Calculated properties

## polar orthorhombic ZrO$_2$, interstitial cobalt
DFT-r2SCAN results
nearest-neighbor Co-O distance (charge state +4): 1.82 Å
nearest-neighbor Co-O distance (charge state +3): 1.85 Å
nearest-neighbor Co-O distance (charge state +1): 1.92 Å
nearest-neighbor Co-O distance (charge state 0): 1.92 Å
nearest-neighbor Co-O distance (charge state -1): 1.85 Å